Simulation summary

| formula | symmetry | case | method | remark | isotropic hyperfine coupling constant of ¹⁷⁷Hf [MHz] | axial part (A∥ − A_iso)/2 of the ¹⁷⁷Hf hyperfine tensor [MHz] |
|---|---|---|---|---|---|---|
| hafnia | Pca2_1, No. 29 | V_O-V_O, charge -1, spin 1/2, on the O site with 4 Hf at a mean 2.18 Å and the O site with 4 Hf at a mean 2.18 Å, about C1 symmetry, nucleus: Hf with 7 O at 2.03 to 2.26 Å, 3.48 Å from the atom with the most spin | r²SCAN on HSE06 geometries | hardly checked against measurements for such a metal; this charge is never the stable one; the electron may be partly the host's own; the orbital term is left out, and may be large; the isotropic part lacks core polarization | 10.7 | -0.41 |